Task: estimate the DFT (r2SCAN) result for zeta-Nb2O5 (at 300 K).
Answer: median free path ℓ of the phonons that carry heat 31 nm, median group speed of heat-conducting phonon modes 3.2 km s⁻¹ and median relaxation time of heat-carrying phonons 8.7 ps

Task: estimate the DFT (r2SCAN) result for YAgW2O8 (C2/m, #12) (at 600 K).
Answer: median free path ℓ of the phonons that carry heat 1.1 nm, median group speed of heat-conducting phonon modes 1.6 km s⁻¹ and median relaxation time of heat-carrying phonons 0.83 ps

Q: What does r²SCAN+U give for Fe2TiO5 (C2/c, #15) (at 600 K)?
A: The median free path ℓ of the phonons that carry heat is 9.8 nm, the median group speed of heat-conducting phonon modes is 3.7 km s⁻¹ and the median relaxation time of heat-carrying phonons is 2.4 ps.

Q: What does r²SCAN+U give for CoIn2SnO6 (R3, #146) (at 600 K)?
A: The median free path ℓ of the phonons that carry heat is 34 nm, the median group speed of heat-conducting phonon modes is 3.0 km s⁻¹ and the median relaxation time of heat-carrying phonons is 8.7 ps.